Computed values

Q: What does HSE06 give for interstitial Ti in monoclinic HfO2 (P21/c) (net spin 1 μB at charge +3 and 0 μB at charge +2) (remark: the spin is unsure; such energies were too low in their lab check)?
A: The vertical luminescence energy for conduction-band electron capture, initial defect charge +3 is 1.55 eV and the vertical photoionisation energy for electron release from charge state +2 is 3.45 eV.